Computed values

1. CaCu2MgP2 (space group P-3m1, #164): DFT (PBEsol) density of states within about 0.2 eV of the Fermi level 0.084 states/eV per atom
2. CS2 (space group Pbcn), at 1.5 GPa: rVV10 calculated band gap 2.2 eV
3. B2CoFe2 (space group Immm, #71), under 5 GPa pressure: DFT (PBEsol) lattice constant a 3.001 Å, lattice constant b 4.310 Å, lattice constant c 6.342 Å, density 7.784 g/cm³, mean distance to the nearest neighbour 1.949 Å, shortest distance from Fe to its first shell of neighbours 2.139 Å
4. MgMo5S8 (space group F-43m, #216): DFT (r2SCAN) bulk modulus 131 GPa
5. rock-salt RbF (space group Fm-3m), +2% uniaxial strain along [001], other dimensions held: GW (G₀W₀@PBE) calculated band gap 9.0 eV [expt.: unstrained RbF (NaCl structure, Fm-3m): band gap 10.3 eV]
6. Ag2Cu2InMgSc2 (space group P-4m2, #115): PET-MAD-S 1.6 (machine-learned potential) (remark: without LO-TO splitting) highest zone-center phonon frequency 252 cm⁻¹
7. Ba2GaPd4Zn3 (space group P-4m2, #115): DFT (r2SCAN) (remark: doubtful) lattice constant c 10.33 Å
8. AgTe2O5 (space group C2/c), +1.6% biaxial strain in the (001) plane: r2SCAN+D3(BJ) volume 15 Å³ per atom
9. AlFe4Hf5 (space group P4/mmm, #123): hybrid DFT (HSE06) (remark: doubtful: it includes the strain energy of another functional's geometry) formation energy 0.0 eV per atom
10. C3Ge10Pb (space group Imm2, #44): DFT (r2SCAN) density 5.846 g/cm³, mean distance to the nearest neighbour 2.253 Å, lattice constant a 3.411 Å, lattice constant b 3.623 Å, lattice constant c 44.57 Å, mean distance from the Pb site to its 4 nearest neighbours 3.135 Å
11. ordered Mg0.5Hg0.25Cd0.25Se (space group P3m1, #156): rSCAN (remark: doubtful: it includes the strain energy of another functional's geometry) formation energy -1.0 eV per atom
12. Pb2HgTe2Cl2 (space group C2/m): GLLB-SC hole mass (harmonic mean over directions) 0.620 m_e
13. BBrClI (space group P2_1/m, #11), under biaxial strain of +0.5% in the (010) plane: GW (G₀W₀@HSE06) calculated smallest direct gap 6.790 eV
14. Al3BInN5 (space group Cm, #8): hybrid DFT (HSE06) calculated smallest direct gap 3.498 eV
15. Al5CoNi4 (space group P3m1, #156): DFT-LDA net magnetic moment 0.1 μB per atom
16. Eu4In3Mg (space group R-3m, #166): hybrid DFT (HSE06) net magnetic moment 3.6 μB per atom